DFT results

Within r2SCAN+rVV10, the band of the Si-H stretch of SiH bonded to Cl and two Si (one mode per cell) at the reacting site before the step Cl* + H* → HCl(g) (with both atoms from the first of two neighbouring top atoms that aren't dimerised (SiH-Cl and GeH-H); each site atom also has an outer H) on otherwise hydrogen-saturated 2×1 silicon (001) surface (2.4 nm² cell) is found to have an average length of the stretching bonds of 1.490 Å and a Cartesian force constant of the bonded pair projected onto the bond axis of 15.8 eV/Å².

The band of the Ge-Si stretch of SiH2 bonded to Ge and Si (one mode per cell) at the reacting site after the step Si2H6(g) → Si2H5* + H* (at neighbouring atoms of two dimers in one row (bare Ge and bare Ge)) on pristine Ge(001)(2×1) (2.6 nm² cell) was studied in DFT (PBEsol) (remark: the product may have lower forms), where its average length of the stretching bonds equals 2.383 Å.

The band of the symmetric C-H stretch of CH2 bonded to C and Si (one mode per cell) at the reacting site after the step N-H* + Si(nPr)Cl3 → N-Si(nPr)Cl2* + HCl on β-Si3N4(0001) with 6.0 NH2 and 6.0 NH per nm² (1.5 nm² cell) was studied in rev-vdW-DF2 (remark: the product may have lower forms), where its average length of the stretching bonds equals 1.108 Å.

Within r2SCAN+rVV10, the band of the C-H stretch of CH bonded to two C and Hf (5 modes per cell) at the reacting site before the step O-H* + O-Hf(C5H5)(NMe2)2* → (O)2Hf(C5H5)(NMe2)* + HNMe2 (earlier: HfCp(NMe2)3 binds at O-H and loses NMe2 as HNMe2) on amorphous SiO₂ surface carrying 4.1 × 10¹⁴ OH/cm² (1.5 nm² cell) (remark: one small patch, and a learned potential made the glass) is found to have an average length of the stretching bonds of 1.081 Å and a Cartesian force constant of the bonded pair projected onto the bond axis of 33.6 eV/Å².

Within r2SCAN+rVV10, the band of the O-H stretch of OH bonded to Hf (one mode per cell) at the reacting site before the step O-H* + MoO2Cl2 → O-MoO2Cl* + HCl on hydroxylated (1̄11) surface of monoclinic HfO₂ with 2.3 terminal OH/nm² and 2.3 bridging OH/nm² (1.3 nm² cell) is found to have an average length of the stretching bonds of 0.961 Å and a Cartesian force constant of the bonded pair projected onto the bond axis of 49.7 eV/Å².

Within rev-vdW-DF2, the band of the O-H stretch of weakly hydrogen-bonded OH bonded to two Al (the lower in wavenumber of 2 such; one mode per cell) at the reacting site after the step O-H* + SiMe2(NMe2)2 → O-SiMe2(NMe2)* + HNMe2 on hydroxylated α-Al₂O₃(0001) slab bearing 15.3 bridging OH per square nanometer of surface (1.4 nm² cell) (remark: the product may have lower forms) is found to have an average length of the stretching bonds of 0.968 Å.

The band of the antisymmetric C-H stretch of CH3 bonded to C (6 modes per cell) at the reacting site after the step AsH2C(CH3)3(g) → AsHC(CH3)3* + H* (at two bonded surface atoms (bare Al and bare As)) on clean AlAs(110) (1.4 nm² cell) was studied in r2SCAN+rVV10 (remark: the product may have lower forms), where its average length of the stretching bonds equals 1.095 Å and its Cartesian force constant of the bonded pair projected onto the bond axis equals 29.3 eV/Å².

The band of the Ru-N stretch of NH bonded to C and Ru (one mode per cell) at the reacting site after the step aniline → NHPh* + H* (aniline dissociates at a bond to H) on bare (0001)-oriented Ru (1.0 nm² cell) was studied in r2SCAN+rVV10 (remark: the product may have lower forms), where its average length of the stretching bonds equals 2.132 Å, its Cartesian force constant of the bonded pair projected onto the bond axis equals 5.9 eV/Å² and its contribution of the assigned motion to the band equals 57 %.

Within DFT (PBEsol), the band of the antisymmetric C-H stretch of CH3 bonded to Si (6 modes per cell) at the reacting site after the step N-H* + SiMe3(NMe2) → N-SiMe3* + HNMe2 on (NH₂ + H)/AlN(101̄0) at full coverage (one NH₂ atop each surface Al, one H atop each surface N) (0.9 nm² cell) (remark: the product may have lower forms) is found to have an average length of the stretching bonds of 1.104 Å.

Within rev-vdW-DF2, the band of the O-H stretch of hydrogen-bonded OH bonded to two La (one mode per cell) on hydroxylated hexagonal La2O3(0001), with 10.0 OH per nm² (1.2 nm² cell) (remark: one of several forms of this termination) is found to have an average length of the stretching bonds of 0.980 Å.